{"compound": "Cs4B9S9", "space_group": "P-1", "method": "HSE06 hybrid DFT", "calculated smallest valence-to-conduction band separation at the same k-point [eV]": 4.15, "calculated band gap with SOC [eV]": 4.12}
{"compound": "Cu2MgAlS4", "space_group": "I-42m, tetragonal", "method": "r2SCAN meta-GGA", "Cu-3d N(E_F) per eV per Cu atom": 0.88, "Al-3p N(E_F) per eV per Al atom": 0.027, "S-3p N(E_F) per eV per S atom": 0.46}
{"compound": "MgPd5Pt2", "space_group": "Pbam, orthorhombic", "method": "r2SCAN meta-GGA", "interband contribution to ε_2 at 0.5 eV": 135, "interband contribution to ε_2 at 0.75 eV": 73, "interband contribution to ε_2 at 1 eV": 50, "interband contribution to ε_2 at 1.25 eV": 37, "interband contribution to ε_2 at 1.5 eV": 31, "interband contribution to ε_2 at 2 eV": 20}
{"compound": "Ti5SnSb2", "space_group": "I4/mcm, tetragonal", "method": "r2SCAN meta-GGA", "calculated band gap with SOC [eV]": 0.00}
{"compound": "Rb2Ag2US4", "space_group": "C2/m, monoclinic", "method": "r2SCAN+rVV10", "m_e* [m_0]": 3.20}
{"compound": "Rb2NpPu2Se6", "space_group": "C2/m, monoclinic", "method": "r2SCAN+rVV10", "VB effective density of states at 300 K [per cm³]": 1.1e+21, "splitting between the top valence band and the next same-spin band [eV]": 0.00, "energy distance to the opposite-spin VBM [eV]": 1.14}
{"compound": "VO(HPO4)·4H2O", "space_group": "P-1", "method": "r2SCAN+U+rVV10", "electron effective mass at 5° from the a axis [m_0]": 37}
{"compound": "YMoSi", "space_group": "Pnma", "method": "r2SCAN meta-GGA", "interband contribution to ε_2 at 0.5 eV": 29, "interband contribution to ε_2 at 0.75 eV": 28, "interband contribution to ε_2 at 1 eV": 28, "interband contribution to ε_2 at 1.25 eV": 23, "interband contribution to ε_2 at 1.5 eV": 24, "interband contribution to ε_2 at 2 eV": 22}
{"compound": "Ta5Ru", "space_group": "C2/m, monoclinic", "method": "r2SCAN meta-GGA", "electronic density of states N(E_F) with SO coupling [per eV per atom]": 0.69, "cohesive energy including spin-orbit coupling [eV atom⁻¹]": 7.51}
{"compound": "KAg2(CO3)2", "space_group": "P-1", "method": "r2SCAN meta-GGA", "shortest C–O bond length [Å]": 1.27, "shortest Ag–O bond length [Å]": 2.14, "shortest K–O bond length [Å]": 2.65}
{"compound": "ReO3-type scandium trifluoride", "method": "r2SCAN meta-GGA", "elastic stiffness C11 [GPa]": 258, "elastic stiffness C12 [GPa]": 18.9, "elastic stiffness C44 [GPa]": 18.9}
{"compound": "scandium sesquisulfide", "space_group": "C2/c, monoclinic", "method": "r2SCAN meta-GGA", "volume [Å3/atom]": 21.3}